First-principles data

1. monoclinic InGaZnO4 [P2/m], V_O-Li_Zn complex, Ga and Zn ordered in rows, charge 0, spin 1/2, on the O site with 3 In and 1 Zn at a mean 2.12 Å, about Cs symmetry, nucleus: In with 5 O at 2.13 to 2.19 Å, with the most spin: PBEsol on HSE06 geometries (remark: this charge is never the stable one) quadrupolar coupling constant CQ of ¹¹⁵In 171 MHz, net spin within the atom's Voronoi cell 0.133 electrons